GaN, (B_Ga–As_N) defect complex, q = +1, S = 1/2, approximate Cs symmetry
functional: HSE06
net spin on all the As atoms: 0.38 electrons
net spin on all the B atoms: 0.07 electrons
net spin on all the Ga atoms: 0.07 electrons
net spin on all the N atoms: 0.48 electrons

zinc-blende GaAs in F-43m, interstitial Ir, charge +2, spin 1/2, about Cs symmetry
functional: HSE06
net spin on all the As atoms: 0.35 electrons
net spin on all the Ga atoms: 0.16 electrons
net spin on all the Ir atoms: 0.48 electrons